Formula & System & Theory & Remark & Lower bound on log10 of the TiN(100):SiO$_{2}$ uptake-rate ratio at 150 °C & Lower bound on log10 of the TiN(100):SiO$_{2}$ uptake-rate ratio at 250 °C & Lower bound on log10 of the TiN(100):SiO$_{2}$ uptake-rate ratio at 350 °C & Upper limit of the base-10 logarithm of the uptake rate on TiN(100) relative to SiO$_{2}$ at 150 °C & Upper limit of the base-10 logarithm of the uptake rate on TiN(100) relative to SiO$_{2}$ at 250 °C & Upper limit of the base-10 logarithm of the uptake rate on TiN(100) relative to SiO$_{2}$ at 350 °C \\
\hline
bare TiN(100) versus amorphous SiO$_{2}$ with 4.1 OH per nm² & initial uptake of Mo(C6H6)2 after the inhibitor butanethiol (100 Pa; a layer with a one-molecule gap in each cell wherever it stays), partial pressure of the precursor: 10 Pa & transition-state theory on rev-vdW-DF2//r2SCAN+rVV10 (no better than guessing on published processes) & this method missed its lab check on sticking probabilities; first steps on ideal surfaces, not a film's selectivity; one patch of a glass that a learned potential made; the limits are for a further step that takes 1 s or no time; the slab has a lower form; this approach missed its lab check on selectivity; uptake on SiO2 may be too low; uptake on TiN(100) is rough & -38.1 & -30.7 & -25.7 & -34.6 & -25.3 & -19.0 \\